Computed values

When a neutral niobium-on-tungsten antisite defect in MoWNb (No. 156) (27-atom cell, μi = μi(pure element)) is calculated with TPSS (remark: doubtful: it includes the strain energy of another functional's geometry), the defect formation enthalpy ΔHf is 0.02 eV.
We ran MACE-MPA-0 (machine-learned potential) on a neutral magnesium-on-germanium antisite defect in Mg2GeSiN4 (No. 7) (32-atom cell, μi = μi(pure element)) and found that its defect formation enthalpy ΔHf is 2.45 eV.
When a neutral selenium-site vacancy (site 5 of 6) in InSb3Se6 (No. 8) (30-atom cell, μi = μi(pure element)) is calculated with PBE+D3(BJ), the defect formation enthalpy ΔHf is 1.61 eV.
We ran MACE-MPA-0 (machine-learned potential) on a neutral tellurium interstitial in PtTe (No. 166) (in the platinum-rich limit, using a cell of 28 atoms) (remark: doubtful: it includes the strain energy of another functional's geometry) and found that its defect formation enthalpy ΔHf is 2.48 eV.
We ran PBE on a neutral selenium-site vacancy (next to 1 Mg and 3 Zn) in ZnMgSSe (No. 156) (48-atom cell, μi = μi(pure element)) and found that its defect formation enthalpy ΔHf is 3.57 eV.
When a neutral Hf-on-Zr antisite in ZrHfO4 (P-4m2) (under +1% of biaxial strain in the (001) plane, 24-atom cell, from the pure elements) is calculated with PBEsol (remark: doubtful), the defect formation enthalpy ΔHf is -0.28 eV.
When a neutral niobium-site vacancy in Co2Nb (No. 227) (in the cobalt-rich limit, using a cell of 24 atoms) is calculated with SevenNet-0 (machine-learned potential), the defect formation enthalpy ΔHf is 1.66 eV.
When a neutral mercury-site vacancy in Hg2SSe (No. 115) (32-atom cell, μi = μi(pure element)) is calculated with r2SCAN, the defect formation enthalpy ΔHf is 2.21 eV.
We ran r2SCAN on a neutral Ge vacancy in GeSnSSe (R3m) (28-atom cell, from the pure elements) (remark: doubtful: it relaxed to a cell whose proportions differ from the given one's by over 8%) and found that its defect formation enthalpy ΔHf is 0.30 eV.
When a neutral zinc-site vacancy in ZnMg4O5 (No. 166) (40-atom cell, μi = μi(pure element)) is calculated with PBEsol, the defect formation enthalpy ΔHf is 5.46 eV.
When a neutral Fe vacancy (next to 8 Ni and 4 Pt) in Fe2Pt3Ni3 (P-4m2) (under -2% of biaxial strain in the (001) plane, 32-atom cell, from the pure elements) is calculated with PBEsol, the defect formation enthalpy ΔHf is 1.62 eV.
When a neutral selenium-site vacancy (4-fold site) in Ti3Se4 (No. 176) (in the selenium-rich limit, using a cell of 28 atoms) is calculated with PBEsol, the defect formation enthalpy ΔHf is 3.98 eV.